* Ga8CoTb2 (113) surface (space group P4/mmm), top layer 2 Ga, then TbGa: r2SCAN γ_surf 1.1 J/m²
* CaRuO4 (space group Pbcn), (001) surface, ending in O over O: r2SCAN γ_surf 0.6 J/m²
* cesium hexafluorobromate (14-50) surface (space group R-3), top layer 2 F (out of CsBrF6), then CsBrF4 (out of CsBrF6) and CsBrF6: r2SCAN γ_surf 0.1 J/m²
* Os2Mg4LiH13 (0001) surface (space group P63/mmc), top layer MgH3, then Os: r2SCAN γ_surf 0.5 J/m²
* PdNbZr2 (001) surface (space group P4/mmm), top layer a half layer of Pd, then Zr: r2SCAN γ_surf 1.6 J/m²
* ThTe (space group Pm-3m), (111) surface, ending in half a plane of Te over Th: r2SCAN+rVV10 γ_surf 1.3 J/m²
* GaSc3N (110) surface (space group Pm-3m), top layer a half layer of Sc, then ScGaN: r2SCAN γ_surf 1.8 J/m²
* Rb2BeF4 (space group Pnma), (100) surface, ending in Rb over F: r2SCAN γ_surf 0.4 J/m²
* Sc4BS3 (110) surface (space group Cmmm), top layer a half layer of S, then 2 Sc: r2SCAN γ_surf 1.4 J/m²
* CrB-type YGe (space group Cmcm), (110) surface, ending in Y over Ge: r2SCAN γ_surf 1.6 J/m²
* MgPt5Ge (space group P4/mmm), (100) surface, ending in half a plane of MgPt2 over Pt3Ge: r2SCAN γ_surf 1.9 J/m²
* LaB2C2 (100) surface (space group P4/mbm), top layer a half layer of La, then B: r2SCAN γ_surf 1.9 J/m²
* CuYAs2 (001) surface (space group P4/nmm), top layer a half layer of As, then Y: r2SCAN γ_surf 1.0 J/m²
* KNiGa2(PO4)3·2H2O (20-1) surface (space group C2/c), top layer O, then O, O and O: r2SCAN+U γ_surf 0.5 J/m²
* Y3AsO6 (010) surface (space group Cmc21), top layer As, then 2 O, O and 2 Y: r2SCAN γ_surf 1.3 J/m²
* silver monofluorophosphate (100) surface (space group C2/c), top layer O (out of OF), then P, O, F (out of OF) and Ag: r2SCAN γ_surf 0.5 J/m²
* Hf2Pt3 (space group I4/mmm), (001) surface, ending in Pt over Hf: r2SCAN γ_surf 2.1 J/m²
* Bi2Mg2Sr (10-10) surface (space group P-3m1), top layer a half layer of Sr, then MgBi: r2SCAN+rVV10 γ_surf 0.8 J/m²
* C15 Cr2Ti (100) surface, top layer a half layer of Cr, then Ti: r2SCAN γ_surf 3.3 J/m²
* C2H7N4NaO2 (010) surface (space group Pnma), top layer 2 H, then O and H: r2SCAN+rVV10 γ_surf 0.3 J/m²
* Ni5Pr2B4 (20-1) surface (space group C2/m), top layer B, then Pr: r2SCAN γ_surf 1.9 J/m²
* Mg3V2O8 (space group Cmce), (130) surface, ending in O (out of MgO2) over MgO (out of MgVO), half a plane of O, V (out of MgVO), O, MgO (out of MgO2) and O: r2SCAN γ_surf 0.9 J/m²
* NiScP (100) surface (space group Pnma), top layer Sc, then Ni: r2SCAN γ_surf 2.0 J/m²
* Ir2CaGe2 (001) surface (space group I4/mmm), top layer a half layer of Ca, then Ge: r2SCAN γ_surf 1.0 J/m²
* TaFeP (space group Pnma), (210) surface, ending in P over Ta: r2SCAN γ_surf 2.4 J/m²
* W2Sr3O9 (110) surface (space group C2/c), top layer a half layer of O, then O, W, SrO, a half layer of O and SrO: r2SCAN γ_surf 0.9 J/m²
* Zr2Hf2C3 (20-1) surface (space group C2/m), top layer Hf, then C: r2SCAN γ_surf 2.7 J/m²
* CuYBaS3 (130) surface (space group Cmcm), top layer Cu, then Ba: r2SCAN γ_surf 0.5 J/m²
* ScPdZn (space group Cmcm), (001) surface, ending in half a plane of Zn over ScPd: r2SCAN γ_surf 1.5 J/m²
* Pt2Ni5 (001) surface (space group C2/m), top layer a half layer of Ni, then Pt: r2SCAN γ_surf 2.3 J/m²
* Rh2Yb (111) surface (space group Fd-3m), top layer a half layer of Rh, then Yb: r2SCAN γ_surf 1.8 J/m²
* CaPdTeO6 (space group P-31c), (0001) surface, ending in half a plane of Ca over 3 O: r2SCAN γ_surf 1.0 J/m²